Computed values

monoclinic HfO2, H_i-H_i, total magnetic moment 1 μB for q = -1 and 0 μB for q = -2, metastable configuration at q = -2 by r²SCAN (remark: one charge is never the lowest (negative U); the pair isn't bound at some charges; one vibration describes it poorly; the carrier changes its orbital on the way; such barriers missed their lab check, and real ones can be far lower) => Marcus capture barrier (electron capture at charge -1) 0.05 eV
low quartz (SiO2), H_i-O_i, total magnetic moment 1 μB for q = 0 and 0 μB for q = -1, metastable configuration at q = 0 by HSE (remark: other motions may carry the capture; one vibration describes it poorly; such barriers missed their lab check, and real ones can be far lower) => Marcus capture barrier (hole capture at charge -1) 0.04 eV
zinc-blende SiGe in F-43m, cubic, point defect Pd_Si, chemically ordered alloy, total spin moment of 0 μ_B in the 0 charge state and 1 μ_B in the -1 charge state by DD-r2SCAN (remark: the same atoms are lower as another defect; the spin is unsure; the carrier changes its orbital on the way; such barriers missed their lab check, and real ones can be far lower) => Marcus capture barrier (electron capture at charge 0) 0.12 eV
monoclinic Ga2O3, point defect V_Ga, Ga site surrounded by 4 O atoms averaging 1.84 Å away, m_tot(q = -1) = 2 μB, m_tot(q = -2) = 1 μB, q = -1 not in its ground-state configuration by HSE (remark: one charge is never the lowest (negative U); the carrier changes its orbital on the way; such barriers missed their lab check, and real ones can be far lower) => Marcus capture barrier (electron capture at charge -1) 0.42 eV
diamond-cubic Ge in Fd-3m, Au on Ge's site, net spin 1 μB at charge 0 and 0 μB at charge -1 by HSE (remark: the spin is unsure; other motions may carry the capture; such barriers missed their lab check, and real ones can be far lower) => Marcus capture barrier (hole capture at charge -1) 0.11 eV
4H-SiC, point defect Co_i, total magnetic moment 2 μB for q = +1 and 1 μB for q = 0, metastable configuration at q = +1 by HSE (remark: one charge is never the lowest (negative U); such barriers missed their lab check, and real ones can be far lower) => Marcus capture barrier (electron capture at charge +1) 0.71 eV, Marcus capture barrier (hole capture at charge 0) 0.63 eV
diamond cubic Si in Fd-3m, Au on Si's site next to interstitial H, net spin 1 μB at charge +1 and 2 μB at charge 0 by HISS (remark: the spin is unsure; such barriers missed their lab check, and real ones can be far lower) => Marcus capture barrier (electron capture at charge +1) 2.36 eV, Marcus capture barrier (hole capture at charge 0) 0.08 eV
wurtzite GaN, point defect Sb_N, net spin moment: 2 μB for charge +2, 1 μB for charge +1 by HSE (remark: the spin is unsure; such barriers missed their lab check, and real ones can be far lower) => Marcus capture barrier (electron capture at charge +2) 2.41 eV, Marcus capture barrier (hole capture at charge +1) 0.00 eV